Calculations on cubic Se₄SnSr₃ [No. 221] with MS0 (remark: doubtful: the cell and its end members may not have kept one structure) yield an energy of mixing from SnSe and SrSe in the Fm-3m structure of 10.45 meV/atom.

With PBEsol, we obtain for cubic Se₄Sn₃Sr [No. 221] (remark: doubtful) an energy of mixing from SnSe and SrSe in the Fm-3m structure of 17.22 meV/atom.